crystal & space group & functional & remark & ΔH$_f$ [eV per atom] \\
\hline
hexagonal MgPd$_2$Ag$_3$ & P6/mmm & GGA-PBEsol & - & -0.06 \\
monoclinic PdPt$_2$TeS$_5$ & Cm & vdW-DF-cx & - & -0.40 \\
rhombohedral In$_2$B$_3$P$_4$As & R3m & PET-MAD-S 1.6 (machine-learned potential) & - & 0.02 \\
tetragonal FeZr$_2$ & I4/mcm & r²SCAN & - & 0.04 \\
triclinic NbV$_3$O$_{10}$ & P1 & GGA-PBEsol & - & -2.37 \\
TiNb2Cr & P4/mmm & rSCAN & doubtful: it includes the strain energy of another functional's geometry & 0.13 \\
CaZnGa6 & P4/mmm & r²SCAN & - & -0.08 \\
orthorhombic HfTi$_3$N$_4$ & Pmmm & r²SCAN & - & -1.91 \\